Experimentally, unstrained MgSe (zinc blende, F-43m) has a band gap of 4.05 eV (300 K). We ran GW (G0W0@PBE) on MgSe in F-43m, No. 216 (lattice fixed to that of MgS) and found that its calculated lowest direct band-gap energy E_dir is 4.805 eV. Experiment gives BiMnO3 (perovskite) a density of 8.43 g/cm³ (from unit-cell volume). When BiMnO3 in R3c is calculated with GGA-PBEsol, the crystal density is 8.637 g cm⁻³, the mean distance to the closest neighbouring atom is 2.048 Å, the length of lattice vector a is 5.525 Å, the unit-cell parameter c is 13.61 Å and the mean distance between the manganese site and the 6 closest atoms is 1.998 Å. When Li2TlIn in F-43m, No. 216 is calculated with GGA-PBE, the crystal density is 6.400 g cm⁻³, the mean distance to the closest neighbouring atom is 3.039 Å, the length of lattice vector a is 7.018 Å and the mean distance between the lithium site and the 8 closest atoms is 3.039 Å. We ran LDA on defect chalcopyrite CdGa2Te4 in I-4, No. 82 (remark: doubtful) and found that its total (electronic + ionic) dielectric constant is 13.